First-principles data

AlIn3Sb4 (P-43m); WC; calculated band gap 0.00 eV
GaIn₂N₂As (No. 44), (010)-oriented surface, slab thickness = 7.5 Å; PET-OMat-S (machine-learned potential); surface energy 0.77 J/m²
Pt₂Ge₃ (No. 62), (001)-oriented surface, slab thickness = 9.3 Å; DFT (PBE); density of states within about 0.2 eV of the Fermi level 0.340 states/eV per atom
L12 PdAu3 (Pm-3m); DFT (PBE); density of states within about 0.4 eV of the Fermi level 0.391 states/eV per atom
Pd₃P₂S₈ (No. 164), 2D sheet, 2L; DFT (r2SCAN); calculated smallest direct gap 1.996 eV
HfSe₂, 2D sheet; DFT (PBEsol); mean in-plane Young's modulus of the sheet 70.42 N/m
ordered ZnS₀.₈Se₀.₂ (No. 8), Al atom occupying a Zn lattice site (AlZn) (site 4 of 5), site fraction 1/15; DFT (PBEsol); lattice constant a 12.77 Å; lattice constant b 3.862 Å; lattice constant c 9.409 Å; mean distance from the doped site to its 4 nearest neighbours 2.298 Å; change in volume per atom 1.629 %
Ta₂O₅ (No. 65), (010)-oriented surface, slab thickness = 13.1 Å; vdW-DF-cx; electron affinity 4.71 eV; vs lab value: Ta2O5 (phase not stated): electron affinity 3.3 eV
epsilon-FeSi (P213), neutral Si-on-Fe antisite, 32-atom cell, Si-rich; MACE-MPA-0 (machine-learned potential); formation energy 0.50 eV
Ga4TeSeS2 (P3m1); PBE+D3(BJ); density 4.696 g/cm³; mean distance to the nearest neighbour 2.448 Å; lattice constant a 3.776 Å; lattice constant c 15.74 Å; mean distance from Se to its 3 nearest neighbours 2.483 Å; mean distance from Te to its 3 nearest neighbours 2.603 Å
Sn₈AuPd (No. 21); DFT (PBEsol) (remark: doubtful); density of states within about 0.2 eV of the Fermi level 0.419 states/eV per atom
L12 Al₃Sc (No. 221), (111)-oriented surface, slab thickness = 14.1 Å; DFT (PBE); density of states within about 0.2 eV of the Fermi level 0.401 states/eV per atom
dhcp Pd, neutral C at an interstitial site (Cᵢ), 36-atom supercell; DFT (r2SCAN); density of states within about 0.4 eV of the Fermi level 1.586 states/eV per atom
AlSb, (100)-cut slab, approx. thickness 14 Å, Bi instead of the outermost Sb; DFT (PBE); density of states within about 0.2 eV of the Fermi level 0.444 states/eV per atom
AlSc (No. 166), +4.5% biaxial strain in the (111) plane; DFT (PBE); density of states within about 0.4 eV of the Fermi level 0.591 states/eV per atom
ZrTi3O8 (Cm), neutral Zr vacancy, 48-atom cell; DFT (PBE); mean outward shift of the defect site's first shell of neighbours 0.220 Å; largest shift of a host atom 1.275 Å
CuMgP (No. 62), neutral Cu-on-P antisite (CuP), 24-atom supercell; DFT (PBEsol); mean outward shift of the defect site's first shell of neighbours -0.004 Å; largest shift of a host atom 0.163 Å
ordered Hf₀.₅Zr₂.₅N₄ (No. 166); PET-OMat-S (machine-learned potential); transverse speed of sound in a polycrystal 3.440 km/s; elastic Debye temperature 480.4 K
layered LiCoO2 (R-3m), (11-20) surface, 8.4 Å film; DFT (PBEsol); surface energy 2.34 J/m²
NbTiN₂ (No. 187); DFT (PBE); bulk modulus 292 GPa
BN, sheet; WC; ionization energy 5.87 eV
ZnSnF6 (Pm); DFT (PBE); lattice constant a 4.201 Å; lattice constant b 5.688 Å; lattice constant c 5.049 Å
TaAs₂ (No. 12), (100)-oriented surface, slab thickness = 8.1 Å; hybrid DFT (HSE06); work function 4.75 eV
Al₄Li₉ (No. 2), Hg atom occupying an Al lattice site (HgAl) (site 1 of 2), site fraction 1/8; DFT (PBEsol); lattice constant a 4.463 Å; lattice constant b 5.331 Å; lattice constant c 9.538 Å; mean distance from the doped site to its 14 nearest neighbours 2.935 Å; change in volume per atom 0.330 %
tetragonal InLiO₂, (100)-oriented surface, slab thickness = 4.3 Å; HSE06@PBE; calculated smallest direct gap 3.524 eV
FeMoSi2 (P21), (001) surface, 9.4 Å film; DFT (PBEsol); density of states within about 0.2 eV of the Fermi level 0.937 states/eV per atom; spin polarisation near the Fermi level -12.46 %; largest spin moment on one atom 1.415 μB
beta-PtI₂, (010)-oriented surface, slab thickness = 12.8 Å; DFT (PBEsol); surface energy 0.45 J/m²
B3 AlP, (110)-oriented surface, slab thickness = 3.8 Å; hybrid DFT (HSE06); calculated smallest direct gap 3.254 eV; vs lab value: bulk AlP (F-43m): smallest direct gap 3.6 eV (298 K, at zone centre)
TiSnPb₂O₆ (No. 99), Sc atom occupying a Sn lattice site (ScSn), site fraction 1/4; DFT (PBEsol); lattice constant a 5.591 Å; lattice constant c 4.230 Å; mean distance from the doped site to its 6 nearest neighbours 2.106 Å; change in volume per atom 0.441 %
Pd₂RhIr (No. 12), (010)-oriented surface, slab thickness = 5.4 Å; DFT (LDA); work function 5.13 eV
PbO, Al atom occupying a Pb lattice site (AlPb) in a sheet, 25% Al doping; MS2 (remark: doubtful); ionization energy 2.90 eV
MgNa₂C₂O₆ (No. 148), P atom occupying an O lattice site (PO), site fraction 1/24; DFT (r2SCAN); net spin moment of the cell 1 μB; largest spin moment on one atom 0.189 μB